Simulation summary

Within HSE06, an interstitial H atom adjacent to a C vacancy defect (H(i)–Vac(C)) in 4H-SiC (P63mc, hexagonal) (in its lowest form at each charge) (remark: not checked against measurements) is found to have a transition level above the valence band top at a hydrostatic volume change of -1.5% (+1/0) of 2.030 eV, a transition level above the valence band top at a hydrostatic volume change of +1.5% (+1/0) of 2.021 eV, a transition level above the valence band top at -1% strain under uniaxial stress along [100] in the most favourable orientation (+1/0) of 1.911 eV and a transition level above the valence band top at +1% strain under uniaxial stress along [100] in the most favourable orientation (+1/0) of 1.978 eV.
Cr on Al's site in α-Al2O3 (R-3c) (in its lowest form at each charge) was studied in HSE06 (remark: the supercell may bias an open shell's anisotropy; not checked against measurements), where its transition level above the valence band top at a hydrostatic volume change of -1.5% (0/-1) equals 6.080 eV, its transition level above the valence band top at a hydrostatic volume change of +1.5% (0/-1) equals 5.857 eV, its transition level above the valence band top at -2% biaxial strain in the (001) plane (0/-1) equals 6.168 eV, its transition level above the valence band top at +2% biaxial strain in the (001) plane (0/-1) equals 5.545 eV, its transition level above the valence band top at -1% strain under uniaxial stress along [100] in the most favourable orientation (0/-1) equals 5.975 eV and its transition level above the valence band top at +1% strain under uniaxial stress along [100] in the most favourable orientation (0/-1) equals 5.865 eV.
An interstitial Ru atom (Ru(i)) in Ga1 N1 (in its lowest form at each charge) was studied in HSE06 (remark: the spin is unsure; not checked against measurements), where its transition level above the valence band top at a hydrostatic volume change of -1.5% (+2/0) equals 2.648 eV, its transition level above the valence band top at a hydrostatic volume change of +1.5% (+2/0) equals 2.499 eV, its transition level above the valence band top at -2% biaxial strain in the (001) plane (+2/0) equals 2.490 eV, its transition level above the valence band top at +2% biaxial strain in the (001) plane (+2/0) equals 2.490 eV, its transition level above the valence band top at -1% strain under uniaxial stress along [100] in the most favourable orientation (+2/0) equals 2.518 eV and its transition level above the valence band top at +1% strain under uniaxial stress along [100] in the most favourable orientation (+2/0) equals 2.542 eV.
Within HSE06, a N vacancy defect (Vac(N)) in beta-Si3N4 (in its lowest form at each charge) (remark: the supercell may bias an open shell's anisotropy; its two charges lie on unlike sites or axes; not checked against measurements) is found to have a transition level above the valence band top at a hydrostatic volume change of -1.5% (0/-1) of 2.986 eV, a transition level above the valence band top at a hydrostatic volume change of +1.5% (0/-1) of 3.015 eV, a transition level above the valence band top at +2% biaxial strain in the (001) plane (0/-1) of 3.528 eV and a transition level above the valence band top at -1% strain under uniaxial stress along [100] in the most favourable orientation (0/-1) of 2.976 eV.
Within HSE06, Au on Hf's site in monoclinic HfO2 (P21/c) (in its lowest form at each charge) (remark: the supercell may bias an open shell's anisotropy; not checked against measurements) is found to have a transition level above the valence band top at a hydrostatic volume change of -1.5% (+2/+1) of 0.262 eV, a transition level above the valence band top at a hydrostatic volume change of +1.5% (+2/+1) of 0.283 eV, a transition level above the valence band top at -2% biaxial strain in the (001) plane (+2/+1) of 0.266 eV, a transition level above the valence band top at +2% biaxial strain in the (001) plane (+2/+1) of 0.327 eV, a transition level above the valence band top at -1% strain under uniaxial stress along [100] (+2/+1) of 0.301 eV and a transition level above the valence band top at +1% strain under uniaxial stress along [100] (+2/+1) of 0.220 eV.
Within HSE06, a Tc dopant on a Si site (Tc(Si)) in α-quartz SiO2 (P3221, trigonal) (in its lowest form at each charge) (remark: the spin is unsure; the supercell may bias an open shell's anisotropy; not checked against measurements) is found to have a transition level above the valence band top at a hydrostatic volume change of -1.5% (0/-1) of 4.905 eV, a transition level above the valence band top at a hydrostatic volume change of +1.5% (0/-1) of 4.781 eV, a transition level above the valence band top at -2% biaxial strain in the (001) plane (0/-1) of 5.016 eV, a transition level above the valence band top at +2% biaxial strain in the (001) plane (0/-1) of 4.669 eV, a transition level above the valence band top at -1% strain under uniaxial stress along [100] in the most favourable orientation (0/-1) of 4.854 eV and a transition level above the valence band top at +1% strain under uniaxial stress along [100] in the most favourable orientation (0/-1) of 4.770 eV.
Within HSE06, N on Si's site next to interstitial C in diamond cubic Si (Fd-3m) (in its lowest form at each charge) is found to have a transition level above the valence band top at a hydrostatic volume change of -1.5% (0/-1) of 0.943 eV, a transition level above the valence band top at a hydrostatic volume change of +1.5% (0/-1) of 0.988 eV, a transition level above the valence band top at -2% biaxial strain in the (001) plane in the most favourable orientation (0/-1) of 0.831 eV, a transition level above the valence band top at -1% strain under uniaxial stress along [110] in the most favourable orientation (0/-1) of 0.892 eV and a transition level above the valence band top at +1% strain under uniaxial stress along [110] in the most favourable orientation (0/-1) of 0.930 eV.
Within HSE06, a W dopant on an In site adjacent to a Li dopant on a Zn site (W(In)–Li(Zn)) in monoclinic Ga1 In1 O4 Zn1 (P2/m, monoclinic) (with its cations ordered, in its lowest form at each charge) (remark: the supercell may bias an open shell's anisotropy; not checked against measurements) is found to have a transition level above the valence band top at a hydrostatic volume change of -1.5% (+1/0) of 2.968 eV, a transition level above the valence band top at -2% biaxial strain in the (001) plane (+1/0) of 3.168 eV, a transition level above the valence band top at -1% strain under uniaxial stress along [100] (+1/0) of 3.040 eV and a transition level above the valence band top at +1% strain under uniaxial stress along [100] (+1/0) of 2.980 eV.
A Li dopant on an Al site adjacent to a C dopant on a N site (Li(Al)–C(N)) in Al1 N1 (in its lowest form at each charge) was studied in HSE06 (remark: not checked against measurements), where its transition level above the valence band top at a hydrostatic volume change of -1.5% (-1/-2) equals 2.292 eV, its transition level above the valence band top at a hydrostatic volume change of +1.5% (-1/-2) equals 2.243 eV, its transition level above the valence band top at -2% biaxial strain in the (001) plane (-1/-2) equals 2.424 eV, its transition level above the valence band top at +2% biaxial strain in the (001) plane (-1/-2) equals 2.082 eV, its transition level above the valence band top at -1% strain under uniaxial stress along [100] (-1/-2) equals 2.300 eV and its transition level above the valence band top at +1% strain under uniaxial stress along [100] (-1/-2) equals 2.233 eV.
W on Hf's site next to a vacancy of Zr in HfZrO4 (Pc) (an ordered alloy, in its lowest form at each charge) was studied in HSE06 (remark: the supercell may bias an open shell's anisotropy; not checked against measurements), where its transition level above the valence band top at a hydrostatic volume change of -1.5% (-2/-3) equals 3.599 eV, its transition level above the valence band top at a hydrostatic volume change of +1.5% (-2/-3) equals 3.632 eV, its transition level above the valence band top at -2% biaxial strain in the (001) plane (-2/-3) equals 3.589 eV, its transition level above the valence band top at +2% biaxial strain in the (001) plane (-2/-3) equals 3.725 eV, its transition level above the valence band top at -1% strain under uniaxial stress along [100] (-2/-3) equals 3.536 eV and its transition level above the valence band top at +1% strain under uniaxial stress along [100] (-2/-3) equals 3.682 eV.
Within HSE06, an interstitial H atom adjacent to a Mg dopant on a Zr site (H(i)–Mg(Zr)) in monoclinic ZrO2 (in its lowest form at each charge) (remark: the pair may not be bound; not checked against measurements) is found to have a transition level above the valence band top at a hydrostatic volume change of -1.5% (-1/-3) of 4.662 eV, a transition level above the valence band top at a hydrostatic volume change of +1.5% (-1/-3) of 4.577 eV, a transition level above the valence band top at +2% biaxial strain in the (001) plane (-1/-3) of 4.479 eV, a transition level above the valence band top at -1% strain under uniaxial stress along [100] (-1/-3) of 4.663 eV and a transition level above the valence band top at +1% strain under uniaxial stress along [100] (-1/-3) of 4.558 eV.
A Cu dopant on a Ga site (Cu(Ga)) in As1 Ga1 (in its lowest form at each charge) was studied in HSE06, where its transition level above the valence band top at a hydrostatic volume change of -1.5% (-1/-2) equals 0.510 eV, its transition level above the valence band top at a hydrostatic volume change of +1.5% (-1/-2) equals 0.491 eV, its transition level above the valence band top at -2% biaxial strain in the (001) plane in the most favourable orientation (-1/-2) equals 0.498 eV, its transition level above the valence band top at +2% biaxial strain in the (001) plane in the most favourable orientation (-1/-2) equals 0.456 eV, its transition level above the valence band top at -1% strain under uniaxial stress along [110] in the most favourable orientation (-1/-2) equals 0.491 eV and its transition level above the valence band top at +1% strain under uniaxial stress along [110] in the most favourable orientation (-1/-2) equals 0.491 eV.